In4O4SeS in No. 187, +1% biaxial strain in the (0001) plane
functional: LDA
computed energy band gap: 0.00 eV

Ti2Si in R-3m
functional: rev-vdW-DF2
V/N: 17.3 Å3/atom

Y2Ga2AlN5 in No. 107
functional: MACE-MPA-0 (machine-learned potential)
V/N: 12.2 Å3/atom

HgGe4S5 in I4/mmm
functional: vdW-DF-C09
E_form: -0.55 eV/atom

cesium tin(IV) chloride in No. 225
functional: MACE-MPA-0+D3(BJ) (machine-learned potential)
E_form: -1.79 eV/atom

fluorite-type CoSi2 in Fm-3m, -0.5% uniaxial strain along [111]
functional: PBEsol
remark: without LO-TO splitting
top zone-centre optical mode: 349 cm^-1

cubic germanium monotelluride in No. 225
functional: PBEsol
computed energy band gap: 0.19 eV
experiment: GeTe (R3m): optical gap = 0.5 eV

Zn4SSeTe2 in P3m1
functional: Stillinger-Weber (force field)
bulk modulus K: 86 GPa